## amorphous InGaZnO4, O atom (neighbours Ga at 1.91 Å (which has 5 O), In at 2.10 Å (5 O), In at 2.17 Å (6 O); 2.4 Å from the defect) at an O vacancy holding one H (charge +1; as H on metal; the missing O was bonded to 1 In and 3 Ga; nearest metals Ga at 2.0 Å, Ga at 2.3 Å, Ga at 2.4 Å, In at 2.5 Å and Ga at 3.7 Å)
r2SCAN results
remark: such values missed their lab check; a learned potential made the glass
oxygen-17 quadrupolar coupling C_Q: 6.30 MHz
η (EFG): 0.18